Crystal & System & Method & Remark & Activation barrier (from the adsorbed state) [eV] & Transition-state energy (relative to the separated reactants) [eV] & Reverse barrier [eV] \\
\hline
α-cristobalite SiO$_2$(101) with 4.9 × 10¹⁴ NH$_2$ cm⁻² & etch step (*O)3Si(OH) + H2O(g) → (*O)2Si(OH)2 + *OH (H2O breaking the Si-O back bond), 1.63 nm² surface cell & rev-vdW-DF2//r2SCAN+rVV10 & r2SCAN+rVV10 missed its lab check on barriers; a higher saddle may lie on the way; the surface is metastable, as it has a lower form & 1.63 & 1.12 & 1.17 \\